formula & symmetry & method & B$_0$ [GPa] \\
\hline
Au2 Ga1 La8 & No. 12 & DFT (r2SCAN) & 36 \\
Cu6 Mn1 Pd12 & No. 148 & DFT (r2SCAN) & 172 \\